Simulation summary

Q: What does DFT-HSE06 give for MoW5(110) surface (P4/mmm, #123) (8.9 Å slab) (remark: doubtful: it includes the strain energy of another functional's geometry)?
A: The specific surface energy is 3.7 J/m².